Simulation summary

4H-SiC, O in an interstitial position paired with Si-site Sc, in its lowest form at each charge by HSE06 (remark: the spin is unsure; not checked against measurements) => Ω_rel for q = +1 with EF at the valence-band maximum 17.7 Å³, relaxation volume at charge +1, Fermi level at the bottom of the conduction band 18.0 Å³, change in formation energy per unit tensile biaxial strain in the (001) plane for charge state +1 with the Fermi level at the valence band maximum -689 meV/%, rate of change of the formation energy with uniaxial-stress tensile strain along [100], q = +1, Fermi energy at the valence band edge, lowest value over orientations -322 meV/%, maximum strain derivative of the defect formation energy over orientations, uniaxial tension along [100], charge state +1, Fermi level at the VBM -177 meV/%
alpha-Al2O3, Al-site Mg paired with Al-site C, in its lowest form at each charge by HSE06 (remark: not checked against measurements) => Ω_rel for q = -1 with EF at the valence-band maximum 3.9 Å³, relaxation volume at charge -1, Fermi level at the bottom of the conduction band -4.3 Å³
monoclinic HfO2 (space group P21/c, No. 14), Hf-site La paired with O-site F, in its lowest form at each charge by r²SCAN (remark: not checked against measurements) => Ω_rel for q = -2 with EF at the valence-band maximum 16.6 Å³, relaxation volume at charge -2, Fermi level at the bottom of the conduction band 14.9 Å³, change in formation energy per unit tensile biaxial strain in the (001) plane for charge state -2 with the Fermi level at the valence band maximum -214 meV/%, slope of defect formation energy vs. tensile strain, uniaxial stress along [100], charge -2, Fermi level at the valence band edge -111 meV/%